DFT results

Sn₂SSe₂Te in P3m1, No. 156 (at a pressure of 2 GPa) was studied in LDA, where its volume equals 24.1 Å³/atom.
rock-salt InSb in Fm-3m was studied in LDA (remark: doubtful: it includes the strain energy of another functional's geometry), where its energy relative to wurtzite equals 78.73 meV/atom.
K5CoO4 in Pmn21 was studied in r²SCAN, where its net magnetization equals 0.00 Bohr magnetons per atom.
Within HSE06@PBE, GeSi3O8 in C2 is found to have a theoretical VBM–CBM gap of 6.55 eV.